Calculations on orthorhombic SrY5Zn6 (space group Cmmm) with r²SCAN yield an interband contribution to ε2 at 0.5 eV of 43, an interband contribution to ε2 at 0.75 eV of 23, an interband contribution to ε2 at 1 eV of 16, an interband contribution to ε2 at 1.25 eV of 16, an interband contribution to ε2 at 1.5 eV of 16 and an interband contribution to ε2 at 2 eV of 17. With r²SCAN, we obtain for monoclinic Cr2Ni6Ru (space group C2/m) a 3d orbital population per Cr atom (occupied states) of 5.0, an occupied Cr 3d band center relative to the Fermi level of -2.36 eV, a 3d orbital population per Ni atom (occupied states) of 8.8, an occupied Ni 3d band center relative to the Fermi level of -2.11 eV, a 4d orbital population per Ru atom (occupied states) of 7.3 and an occupied Ru 4d band center relative to the Fermi level of -3.36 eV. With r²SCAN, we obtain for tetragonal YMgGa3 (space group I-4m2) an interband contribution to ε2 at 0.5 eV of 64, an interband contribution to ε2 at 0.75 eV of 47, an interband contribution to ε2 at 1 eV of 30, an interband contribution to ε2 at 1.25 eV of 24, an interband contribution to ε2 at 1.5 eV of 26 and an interband contribution to ε2 at 2 eV of 26. With r²SCAN, we obtain for Ba2AgAu6Ga (space group R-3m) a calculated Eg of 0.00 eV. With r²SCAN, we obtain for orthorhombic Na3BeAlSi2O8 (space group P21212) a G-modulus of 51.7 GPa, an E-modulus of 128 GPa, a ν of 0.23, a mass density of 2.69 g cm⁻³, an incompressibility K of 80.0 GPa and a Ranganathan–Ostoja-Starzewski anisotropy index of 0.41. In the lab, it shows a density of 2.4 g/cm³ (orthorhombic, single crystal, measured density). Calculations on tetragonal Li6CuO4 (space group P42/nmc) with r²SCAN yield a mn* parallel to the (001) plane of 30 m_0 and an electron effective mass along the c axis of 6.2 m_0. With r2SCAN+U, we obtain for erbium iron garnet (Er3Fe5O12) a Vzz at the O nucleus of 2.89 ×10²¹ V/m², an O-site field-gradient asymmetry parameter of 0.75, a modulus of the oxygen nuclear quadrupole coupling e²Qq/h of 1.79 MHz and a maximum oxygen nuclear quadrupole resonance (NQR) frequency of 0.494 MHz. Calculations on Ag4I2BrCl (space group I-42m) with r2SCAN+rVV10 yield an electron density-of-states effective mass of 0.21 m_0, a conduction-band effective DOS at 300 K of 2.4e+18 cm^-3, a CB1–CB2 separation of 1.05 eV, a hole mass of 1.3 m_0, a hole DOS effective mass of 4.3 m_0 and a VB effective density of states at 300 K of 2.3e+20 cm^-3. With r2SCAN shifted to the HSE06 gap, we obtain for tetragonal Li2BeCl4 (space group I-42m) a RI (long-wavelength limit) of 1.61, an electronic dielectric constant of 2.58, an index of refraction n for 589 nm light of 1.62, a zero-frequency electronic birefringence Δn(0) of 0.003, a birefringence at 589 nm of 0.003 and a νd of 54. Calculations on triclinic C7H7BrN2O (space group P-1) with HSE06 yield a calculated smallest direct band-gap energy Eg,dir of 3.47 eV and a calculated Eg (with SOC) of 3.39 eV. With r2SCAN with spin–orbit coupling, we obtain for rhombohedral ZrHSeBr (space group R3m) a spin-splitting energy ΔE (VB) of 190 meV and a conduction band spin-splitting energy of 28 meV. With r²SCAN, we obtain for tetragonal SrSc4Al5 (space group P4/mmm) a hyperbolic spectral bandwidth Δ(ħω) of 0.17 eV and an absorptive part ε2 of the interband dielectric function averaged from 800 to 2500 nm of 28. With r²SCAN, we obtain for tetragonal Zr5BN4 (space group I4/m) a C11 of 475 GPa, a C12 of 127 GPa, a C13 of 111 GPa, a C33 of 507 GPa, a C44 of 149 GPa and a C66 of 159 GPa. Calculations on orthorhombic TaNbPd2B2 (space group Amm2) with r²SCAN yield an ωp of 4.35 eV, a root-mean-square Fermi velocity of 4.62 ×10⁵ m/s, a λ × ρ0 of 13.4 ×10⁻¹⁶ Ω m², a min. plasma freq. of 2.76 eV, a largest intraband plasma frequency of 4.98 eV and a resistivity scaling figure of merit ρλ for the best axis of 10.4 ×10⁻¹⁶ Ω m². With r²SCAN, we obtain for hexagonal SrNi2Pt3 (space group P6/mmm) an interband contribution to ε2 at 3 eV of 9.5 and an interband contribution to ε2 at 5 eV of 5.4. Calculations on the 121Sb Mössbauer effect in tetragonal Ti4Sb2N (space group I4/mmm) with r²SCAN yield a Sb IS vs. InSb of 1.98 mm/s and a Sb-site field-gradient asymmetry parameter of 0.11.